DFT results

diamond cubic Si (Fd-3m), S on Si's site, charge +2, no free-carrier scattering, 1e20 defects/cm³
functional: r2SCAN + T-matrix and Boltzmann transport
remark: this method missed its lab check on dopants that give free carriers
lattice thermal conductivity at 300 K (free paths limited by boundaries to 20 nm): 15.2 W/(m K)
lattice thermal conductivity at 300 K (free paths limited by boundaries to 100 nm): 33.6 W/(m K)
lattice thermal conductivity at 300 K (free paths limited by boundaries to 1000 nm): 64.2 W/(m K)

zinc-blende gallium(III) arsenide (F-43m), point defect Sc_Ga, neutral, defect concentration 1 × 10²⁰ cm⁻³
functional: PBEsol (partly with r2SCAN force constants) + T-matrix and Boltzmann transport
remark: the same calculation in r2SCAN missed its lab check; from a small supercell, whose images affect the defect strongly
lattice thermal conductivity at 300 K (with only the defect's mass change): 34.4 W/(m K)
lattice thermal conductivity at 300 K (with only the defect's force-constant change): 20.5 W/(m K)

zinc-blende indium(III) phosphide, point defect S_P, 1×10²⁰ cm⁻³ of defects in the +1 charge state, neglecting phonon-carrier scattering
functional: r2SCAN + T-matrix and Boltzmann transport
remark: this method missed its lab check on dopants that give free carriers; the defect's scattering is probably a little low
lattice thermal conductivity at 300 K (free paths limited by boundaries to 20 nm): 4.65 W/(m K)
lattice thermal conductivity at 300 K (free paths limited by boundaries to 100 nm): 12.1 W/(m K)
lattice thermal conductivity at 300 K (free paths limited by boundaries to 1000 nm): 27.8 W/(m K)

diamond (carbon), point defect Mg_C, charge state -2, free-carrier scattering neglected
functional: r2SCAN + T-matrix and Boltzmann transport
remark: this method missed its lab check on dopants that give free carriers
lattice thermal conductivity at 300 K (1e17 defects/cm³): 2320 W/(m K)
lattice thermal conductivity at 300 K (1e18 defects/cm³): 2170 W/(m K)
lattice thermal conductivity at 300 K (1e19 defects/cm³): 1520 W/(m K)
lattice thermal conductivity at 300 K (1e20 defects/cm³): 649 W/(m K)
lattice thermal conductivity at 300 K (1e21 defects/cm³): 234 W/(m K)

4H-SiC (P63mc), Au on C's site, 4H polytype, hexagonal (h) C site, charge +3, no free-carrier scattering, 1e20 defects/cm³
functional: r2SCAN + T-matrix and Boltzmann transport
remark: this method missed its lab check on dopants that give free carriers; the defect's scattering is probably a little low
lattice thermal conductivity at 300 K (perpendicular to c): 133 W/(m K)
lattice thermal conductivity at 300 K (along c): 121 W/(m K)

indium gallium zinc oxide (ZnInGaO4) (R3m), point defect Er_Ga, direction-averaged, ordered cell, neutral charge state, n_def = 1×10^20 cm^-3
functional: r2SCAN + T-matrix and Boltzmann transport
remark: this method missed its lab check; the real, disordered material conducts heat much less well
lattice thermal conductivity at 300 K (with only the defect's mass change): 22.1 W/(m K)
lattice thermal conductivity at 300 K (with only the defect's force-constant change): 23.1 W/(m K)

magnesia (MgO) (Fm-3m), point defect C_Mg, 1 × 10²⁰ defects per cm³ in the -2 charge state, 2 unpaired spins each, carbon displaced to an interstitial-like position next to its vacated site, excluding scattering by free carriers
functional: r2SCAN + T-matrix and Boltzmann transport
remark: this method missed its lab check on dopants that give free carriers; leaves out scattering by the defect's spin or reorientation
lattice thermal conductivity at 300 K (with only the defect's mass change): 51.5 W/(m K)

wurtzite zinc(II) oxide (P63mc), point defect Ti_Zn, 1×10²⁰ cm⁻³ of defects in the +2 charge state, neglecting phonon-carrier scattering
functional: PBEsol (partly with r2SCAN force constants) + T-matrix and Boltzmann transport
remark: the same calculation in r2SCAN missed its lab check on dopants that give free carriers; the defect's scattering is probably a little low
lattice thermal conductivity at 300 K (perpendicular to c): 35.2 W/(m K)
lattice thermal conductivity at 300 K (along c): 37.1 W/(m K)

cubic boron arsenide, point defect Se_As, 1×10²⁰ cm⁻³ of defects in the +1 charge state, neglecting phonon-carrier scattering
functional: HSE06 (partly with r2SCAN force constants) + T-matrix and Boltzmann transport
remark: the same calculation in r2SCAN missed its lab check on dopants that give free carriers
lattice thermal conductivity at 300 K (with only the defect's mass change): 1400 W/(m K)
lattice thermal conductivity at 300 K (with only the defect's force-constant change): 1010 W/(m K)

B3 aluminium phosphide, point defect B_P, 1×10²⁰ cm⁻³ of defects in the -2 charge state, neglecting phonon-carrier scattering
functional: r2SCAN + T-matrix and Boltzmann transport
remark: this method missed its lab check on dopants that give free carriers; the defect's scattering is probably a little low
lattice thermal conductivity at 300 K (with only the defect's force-constant change): 89.5 W/(m K)

sapphire (aluminum oxide), point defect Au_Al, +2 charge state, 1 × 10²⁰ defects per cm³, excluding scattering by free carriers, isotropic average
functional: PBEsol (partly with r2SCAN force constants) + T-matrix and Boltzmann transport
remark: the same calculation in r2SCAN missed its lab check on dopants that give free carriers; the defect's scattering is probably a little low; may not be converged in the phonon mesh
lattice thermal conductivity at 300 K (with only the defect's force-constant change): 32.5 W/(m K)

wurtzite GaN (P63mc), La on Ga's site, neutral, 1e20 defects/cm³
functional: HSE06 (partly with r2SCAN force constants) + T-matrix and Boltzmann transport
remark: the same calculation in r2SCAN missed its lab check; from a small supercell, whose images affect the defect strongly
lattice thermal conductivity at 300 K (perpendicular to c): 93.8 W/(m K)
lattice thermal conductivity at 300 K (along c): 89.6 W/(m K)